Computed values

formula	space group	method	result	observed
β-SnSe	-	r2SCAN meta-GGA	electron effective mass for density of states calculations 0.58 m_0; density of states effective mass of holes mdh 0.23 m_0; average effective mass of holes with the r²SCAN functional 0.12 m_0; minimum energy separation to the next conduction band for states near the CBM 2.15 eV; electron effective mass in the lightest direction 0.07 m_0; heaviest principal electron mass 2.10 m_0	SnSe (orthorhombic, Pnma): hole mass = 0.15 m_e (density-of-states)
YZnAsO	P4/nmm	r2SCAN+rVV10	electron effective mass for density of states calculations 1.12 m_0; density of states effective mass of holes mdh 2.72 m_0; minimum energy separation to the next conduction band for states near the CBM 0.00 eV; electron effective mass in the lightest direction 0.39 m_0; heaviest principal electron mass 1.08 m_0; magnitude of the exchange splitting of the conduction band edge 0.00 eV	-
Ba3HfTa4O15	P4/mbm	r2SCAN+rVV10	electron effective mass for density of states calculations 2.63 m_0; density of states effective mass of holes mdh 3.49 m_0; minimum energy separation to the next conduction band for states near the CBM 0.00 eV; electron effective mass in the lightest direction 0.39 m_0; heaviest principal electron mass 3.28 m_0; magnitude of the exchange splitting of the conduction band edge 0.00 eV	-
wurtz-stannite Cu2MgSiS4	-	a calculation of effective masses (r2SCAN on HSE06+D3's structure, without spin-orbit coupling)	electron effective mass for density of states calculations 0.70 m_0; density of states effective mass of holes mdh 1.58 m_0; average effective mass of holes 1.30 m_0; minimum energy separation to the next conduction band for states near the CBM 0.15 eV; electron effective mass in the lightest direction 0.41 m_0; heaviest principal electron mass 1.09 m_0	-
Sr2LaGa11O20	Cm	r2SCAN+rVV10	electron effective mass for density of states calculations 0.34 m_0; density of states effective mass of holes mdh 8.48 m_0; minimum energy separation to the next conduction band for states near the CBM 1.64 eV; electron effective mass in the lightest direction 0.34 m_0; heaviest principal electron mass 0.37 m_0; magnitude of the exchange splitting of the conduction band edge 0.00 eV	-
smirnite (Bi2O2(TeO3))	-	r2SCAN meta-GGA	electron effective mass for density of states calculations 0.99 m_0; density of states effective mass of holes mdh 2.04 m_0; minimum energy separation to the next conduction band for states near the CBM 0.80 eV; electron effective mass in the lightest direction 0.54 m_0; heaviest principal electron mass 3.45 m_0; magnitude of the exchange splitting of the conduction band edge 0.00 eV	-
CuMg2GaS4	I-42m	r2SCAN meta-GGA	electron effective mass for density of states calculations 0.25 m_0; density of states effective mass of holes mdh 4.40 m_0; minimum energy separation to the next conduction band for states near the CBM 0.66 eV; electron effective mass in the lightest direction 0.25 m_0; heaviest principal electron mass 0.28 m_0; magnitude of the exchange splitting of the conduction band edge 0.00 eV	-
CaLa3AlS7	P63	a calculation of effective masses (r2SCAN on HSE06's structure, without spin-orbit coupling)	electron effective mass for density of states calculations 3.57 m_0; density of states effective mass of holes mdh 1.58 m_0; average effective mass of holes 1.06 m_0; minimum energy separation to the next conduction band for states near the CBM 0.00 eV; electron effective mass in the lightest direction 1.83 m_0; heaviest principal electron mass 3.02 m_0	-
ordered Mg0.5Cd0.5O	R-3m	r2SCAN meta-GGA	electron effective mass for density of states calculations 0.26 m_0; density of states effective mass of holes mdh 10.63 m_0; minimum energy separation to the next conduction band for states near the CBM 4.69 eV; electron effective mass in the lightest direction 0.24 m_0; heaviest principal electron mass 0.27 m_0; magnitude of the exchange splitting of the conduction band edge 0.00 eV	-
K2Ga4O7	P-31m	r2SCAN+rVV10	electron effective mass for density of states calculations 0.32 m_0; density of states effective mass of holes mdh 11.97 m_0; minimum energy separation to the next conduction band for states near the CBM 3.16 eV; electron effective mass in the lightest direction 0.31 m_0; heaviest principal electron mass 0.37 m_0; magnitude of the exchange splitting of the conduction band edge 0.00 eV	-
Ba2MgTi3O9	P4/mmm	r2SCAN+rVV10	electron effective mass for density of states calculations 1.55 m_0; density of states effective mass of holes mdh 7.82 m_0; minimum energy separation to the next conduction band for states near the CBM 0.00 eV; electron effective mass in the lightest direction 0.51 m_0; heaviest principal electron mass 2.39 m_0; magnitude of the exchange splitting of the conduction band edge 0.00 eV	-
Ga2SiSe	I-42d	r2SCAN meta-GGA	electron effective mass for density of states calculations 0.66 m_0; density of states effective mass of holes mdh 1.75 m_0; minimum energy separation to the next conduction band for states near the CBM 0.00 eV; electron effective mass in the lightest direction 0.22 m_0; heaviest principal electron mass 0.25 m_0; magnitude of the exchange splitting of the conduction band edge 0.00 eV	-
Ba3SiO5	I4/mcm	r2SCAN+rVV10	electron effective mass for density of states calculations 2.85 m_0; density of states effective mass of holes mdh 6.45 m_0; minimum energy separation to the next conduction band for states near the CBM 0.67 eV; electron effective mass in the lightest direction 0.74 m_0; heaviest principal electron mass 5.60 m_0; magnitude of the exchange splitting of the conduction band edge 0.00 eV	-
cristobalite-type BAsO4	I-4	r2SCAN+rVV10	electron effective mass for density of states calculations 0.63 m_0; density of states effective mass of holes mdh 8.69 m_0; minimum energy separation to the next conduction band for states near the CBM 2.93 eV; electron effective mass in the lightest direction 0.60 m_0; heaviest principal electron mass 0.68 m_0; magnitude of the exchange splitting of the conduction band edge 0.00 eV	-
Ba2ZnO3	C2/c	r2SCAN meta-GGA	electron effective mass for density of states calculations 0.39 m_0; density of states effective mass of holes mdh 6.86 m_0; minimum energy separation to the next conduction band for states near the CBM 0.50 eV; electron effective mass in the lightest direction 0.35 m_0; heaviest principal electron mass 0.44 m_0; magnitude of the exchange splitting of the conduction band edge 0.00 eV	-
La3BeScS7	P63	a calculation of effective masses (r2SCAN on HSE06's structure, without spin-orbit coupling)	electron effective mass for density of states calculations 4.38 m_0; density of states effective mass of holes mdh 1.84 m_0; average effective mass of holes 1.09 m_0; minimum energy separation to the next conduction band for states near the CBM 0.99 eV; electron effective mass in the lightest direction 0.40 m_0; magnitude of the exchange splitting of the conduction band edge 0.00 eV	-